First-principles data

LiSbSe2 (Cm), (010) surface, 8.4 Å film / PET-MAD-S 1.6 (machine-learned potential) / surface energy 0.25 J/m²
B2 AlCo (Pm-3m, No. 221), (1 1 0) surface plane, 10.0 Å thick film / PW91 (remark: doubtful: it includes the strain energy of another functional's geometry) / surface energy 2.08 J/m²
face-centered cubic Ag, (1 1 1) surface plane, 9.4 Å thick film / PBE+D3(BJ) / surface energy 1.35 J/m² [measured: Ag (Fm-3m): mean surface energy 1.12 J/m² (solid at melting point)]
AgPb (Pm-3m, No. 221), (1 1 0) surface plane, 12.9 Å thick film / EAM (force field) / surface energy 0.55 J/m²
zinc-blende AlP (F-43m), (110) surface, 15.5 Å film / r2SCAN+D3(BJ) (remark: doubtful: it includes the strain energy of another functional's geometry) / surface energy 1.19 J/m²
Sn4C3Ge (R3m), (11-20) surface, 3.8 Å film / r²SCAN (remark: doubtful: it includes the strain energy of another functional's geometry) / surface energy 0.85 J/m²
GeSc2Se2Te2 (Imm2), (010) surface, 8.5 Å film / PW91 (remark: doubtful: it includes the strain energy of another functional's geometry) / surface energy 0.24 J/m²
rutile O2Ti, (1 0 0) surface plane, 9.2 Å thick film / GGA-PBEsol / surface energy 0.80 J/m² [measured: O2Ti (rutile, P42/mnm): mean surface energy 2.2 J/m² (anhydrous surface)]